compound	symmetry	functional	remark	result
GaVO4	Cmcm, no. 63	PBEsol	without LO-TO splitting	highest phonon wavenumber at q = 0 (without LO–TO splitting) 950 1/cm
PNO2F6	C2/m, no. 12	rVV10	doubtful: two programs disagree under rVV10	mean atomic volume 11.9 Å^3/atom
GdSc4	I4/mmm, no. 139	PBEsol+U	not the ground state	magnetic moment per atom 1.49 μB per atom
SrMgAgSn2	I-4m2, no. 119	PET-OMat-S (machine-learned potential)	-	B0 42 GPa